Task: estimate the DFT-r2SCAN result for the Zr3CoNiPdAl3(10-10) surface (P-6) (Pd termination above Zr).
Answer: WF 4.03 eV

Task: estimate the DFT-r2SCAN result for a (011)-oriented surface of zirconium niobium carbide (ZrNb2C2) (Immm) (Nb termination above C).
Answer: WF 3.51 eV

Task: estimate the DFT-r2SCAN result for a (101)-oriented surface of calcium copper rhodium oxide (CaCuRhO4) (Imma) (Ca termination above O).
Answer: WF 3.41 eV

Q: What does DFT-r2SCAN give for the (01-12) surface of 57R-SiC (R3m) (ending in SiC (out of Si3C3) over SiC (out of Si4C4), half a plane of Si4C4, Si4C4, Si3C3 (out of Si4C4) and Si3C3)?
A: The WF is 5.08 eV.
Experimentally, SiC (phase not stated) has a work function of 3.5 eV (thermionic emission).